When GeSi2 [P-3m1, #164] (+2% biaxial strain in the (0001) plane, other dimensions held) is calculated with LDA, the electron effective mass m* is 0.27 mₑ.